DFT results

monoclinic ZrO2, N-Sc pair (NO–ScZr), charge +1, spin 1/2, on the O site with 3 Zr at a mean 2.09 Å, about C1 symmetry, nucleus: Zr with 7 O at 2.08 to 2.28 Å, 3.14 Å from the atom with the most spin by PBEsol on HSE06 geometries (remark: the isotropic part is numerically unsure by about 3 MHz; the isotropic part lacks core polarization) -> isotropic hyperfine parameter a for zirconium-91 -15.5 MHz